Simulation summary

Within DFT (r2SCAN), intermetallic Ti3MoZn in Cmcm, No. 63 is found to have a width of hyperbolic range of 0.00 eV and a mean interband ε2 from 800 to 2500 nm of 54. Within DFT (r2SCAN), Ba3SnSb2O9 in P-3m1, No. 164 is found to have an electrons per atom (filled shells, Sb 5s) of 1.2, a band centre from the Fermi level (filled shells, Sb 5s) of -8.27 eV, an electrons per atom (filled shells, Sb 5p) of 1.2, a band centre from the Fermi level (filled shells, Sb 5p) of -7.18 eV, an electrons per atom (filled shells, O 2p) of 5.1 and a band centre from the Fermi level (filled shells, O 2p) of -4.87 eV. Within hybrid DFT (HSE06), chromium titanium sulfide (CrTi2S6) in C2/m, No. 12 is found to have a computed band gap of 0.00 eV. SrAu5Sb2 in Immm was studied in DFT (r2SCAN), where its quadrupole coupling size (Sb) equals 14.7 MHz and its highest NQR line (Sb) equals 4.19 MHz. Within r²SCAN+U, thallium manganese aluminum fluoride (TlMnAlF6) in Imma, No. 74 is found to have an electrons per atom (filled shells, Al 3p) of 0.5, a band centre from the valence band top (filled shells, Al 3p) of -6.12 eV, an electrons per atom (filled shells, F 2p) of 5.7 and a band centre from the valence band top (filled shells, F 2p) of -4.59 eV. Within DFT (r2SCAN), Gd5O4(TeO3)2I3 in C2/m, No. 12 is found to have a volume of 19.3 Å³ per atom. Within hybrid DFT (HSE06), Ra2Sr2Sb2O in I4/mmm, No. 139 is found to have a computed band gap of 1.10 eV. Within r²SCAN shifted to the HSE06 gap, HP2-silicon(IV) sulfide is found to have an onset of direct absorption at 1 per μm of 4.10 eV, a computed onset above band gap of 0.24 eV, an onset of direct absorption at 10 per μm of 4.73 eV, a direct absorption at 589 nm of 0.00 per μm and an efficiency of an ideal solar cell 0.5 μm thick by direct absorption of 0.0 %. La2Ir4Ge3P in P-4m2, No. 115 was studied in DFT (r2SCAN), where its wavelength (dip in reflectance) equals 470 nm and its reflectance (dip in reflectance) equals 41 %. thallium silver palladium fluoride (TlAgPdF6) in P42nm, No. 102 was studied in DFT (r2SCAN), where its electrons per atom (filled shells, Tl 6s) equals 1.8, its band centre from the valence band top (filled shells, Tl 6s) equals -1.99 eV, its electrons per atom (filled shells, Tl 6p) equals 0.4, its band centre from the valence band top (filled shells, Tl 6p) equals -3.97 eV, its electrons per atom (filled shells, Ag 4d) equals 9.9 and its band centre from the valence band top (filled shells, Ag 4d) equals -1.22 eV. Within r²SCAN+rVV10, strontium iridium silicide (Sr2IrSi) in R3m, No. 160 is found to have a wavelength (dip in reflectance) of 620 nm and a reflectance (dip in reflectance) of 41 %. La5Ir6In11 in Cmmm was studied in DFT (r2SCAN), where its mean Bader charge (La) equals 1.49 e, its mean Bader charge (Ir) equals -1.38 e and its mean Bader charge (In) equals 0.07 e. Within r²SCAN+U+rVV10, CsCeCo2Br8 in R-3 is found to have a computed least direct gap of 1.18 eV. Within hybrid DFT (HSE06), Na2MnTi2Se6 in C2/m is found to have a computed least direct gap of 1.02 eV. Within DFT (r2SCAN), intermetallic Mg4NiBi in Immm, No. 71 is found to have an interband ε2 (3 eV) of 16 and an interband ε2 (5 eV) of 3.5. 1H-CaAlSi was studied in DFT (r2SCAN), where its states at the Fermi level equals 0.32 per eV per atom. HfFeCoSi2 in I-4m2 was studied in DFT (r2SCAN), where its field gradient Vzz (Hf) equals -10.9 ×10²¹ V/m², its field gradient's asymmetry (Hf) equals 0.00, its quadrupole coupling size (Hf) equals 891 MHz, its highest NQR line (Hf) equals 191 MHz, its field gradient Vzz (Fe) equals 0.68 ×10²¹ V/m² and its field gradient's asymmetry (Fe) equals 0.00. barium hafnium sulfide (Ba4Hf3S10) in I4/mmm, No. 139 was studied in r²SCAN+rVV10, where its gap slope with pressure equals -29.4 meV/GPa, its computed gap slope with log volume equals 2.13 eV, its computed least direct gap slope with log volume equals 2.85 eV and its hydrostatic bulk modulus equals 72.4 GPa. Within r²SCAN+rVV10, C24H20Cl2CuN4O4 in P-1, No. 2 is found to have a quadrupole coupling size (Cl) of 4.64 MHz and a highest NQR line (Cl) of 2.68 MHz. KSbCl6 in C2/c, No. 15 was studied in r²SCAN+rVV10, where its electron density of states mass equals 1.1 m_e, its effective density of conduction states at 300 K equals 3e+19 per cm³, its distance to the next conduction band equals 0.33 eV, its hole mass equals 12 m_e, its hole density of states mass equals 14 m_e and its effective density of valence states at 300 K equals 1.3e+21 per cm³. SrMg14VO16 in Pmmm was studied in r²SCAN+U, where its mean Bader charge (Sr) equals 1.46 e, its mean Bader charge (Mg) equals 1.74 e, its mean Bader charge (V) equals 1.46 e and its mean Bader charge (O) equals -1.71 e. Within DFT (r2SCAN), nickel chromium telluride (NiCr2Te4) in Fd-3m, No. 227 is found to have an electrons per atom (filled shells, Ni 3d) of 8.9, a band centre from the Fermi level (filled shells, Ni 3d) of -1.54 eV, an electrons per atom (filled shells, Cr 3d) of 4.9, a band centre from the Fermi level (filled shells, Cr 3d) of -1.96 eV, an electrons per atom (filled shells, Te 5s) of 1.8 and a band centre from the Fermi level (filled shells, Te 5s) of -11.24 eV. YSbO4 in P21/c, No. 14 was studied in DFT (r2SCAN) (remark: elastically unstable), where its elastic constant (C46) equals -0.4 GPa. Within DFT (r2SCAN), PrNi5 in P6/mmm (remark: 4f moments left out) is found to have a log moment slope with log volume of 1.28 and a hydrostatic bulk modulus of 152 GPa. Within DFT (r2SCAN), intermetallic Y4CoAl in F-43m, No. 216 (remark: metallic, and in good metals electrons carry most of the heat) is found to have a bulk over shear modulus of 2.12, a longitudinal sound speed of 4.38 km/s, a transverse sound speed of 2.36 km/s, a mean sound speed of 2.63 km/s, a Debye temperature of 269 K and a minimum lattice thermal conductivity of 0.59 W/(m K). Within DFT (r2SCAN), Hf3AsN in Cmcm, No. 63 is found to have a mean Bader basin volume (Hf) of 15.0 Å³, a mean Bader basin volume (As) of 22.8 Å³ and a mean Bader basin volume (N) of 12.2 Å³. hafnium chromium silicide (HfCrSi) in P4/nmm, No. 129 was studied in DFT (r2SCAN), where its resistivity times mean free path along worst axis equals 52.0 ×10⁻¹⁶ Ω m². TlBi2O4Br in P4/mmm, No. 123 was studied in r²SCAN shifted to the HSE06 gap, where its computed onset above band gap equals 0.78 eV, its onset of direct absorption at 10 per μm equals 3.92 eV, its direct absorption at 589 nm equals 0.00 per μm and its efficiency of an ideal solar cell 0.5 μm thick by direct absorption equals 2.6 %. hafnium manganese copper phosphide (Hf4MnCuP2) in Pm, No. 6 was studied in r²SCAN+SOC, where its magnetic anisotropy constant equals 0.69 MJ/m³, its magnetic anisotropy energy equals 0.57 meV per magnetic atom, its magnetic anisotropy field equals 8.3 T, its magnetic hardness parameter equals 4.48, its bound on the energy product equals 9 kJ/m³ and its spin magnetisation equals 0.21 T. intermetallic ThCu6 in Pnma, No. 62 was studied in DFT (r2SCAN), where its electrons per atom (filled shells, Th 6d) equals 3.4, its band centre from the Fermi level (filled shells, Th 6d) equals -2.96 eV, its electrons per atom (filled shells, Th 5f) equals 0.6, its band centre from the Fermi level (filled shells, Th 5f) equals -2.22 eV, its electrons per atom (filled shells, Cu 3d) equals 9.7 and its band centre from the Fermi level (filled shells, Cu 3d) equals -3.19 eV. Within r²SCAN+U, cesium rubidium neptunium fluoride (Cs2RbNpF8) in I-4m2, No. 119 is found to have an electrons per atom (filled shells, Cs 5p) of 5.9, a band centre from the valence band top (filled shells, Cs 5p) of -5.34 eV, an electrons per atom (filled shells, Rb 4p) of 6.0, a band centre from the valence band top (filled shells, Rb 4p) of -7.93 eV, an electrons per atom (filled shells, Np 6d) of 1.2 and a band centre from the valence band top (filled shells, Np 6d) of -3.45 eV. Within r²SCAN+rVV10, KSrPTe4 in P21/m is found to have a field gradient Vzz (K) of 0.97 ×10²¹ V/m², a field gradient's asymmetry (K) of 0.61, a quadrupole coupling size (K) of 1.41 MHz, a highest NQR line (K) of 0.747 MHz, a field gradient Vzz (Sr) of -2.57 ×10²¹ V/m² and a field gradient's asymmetry (Sr) of 0.90.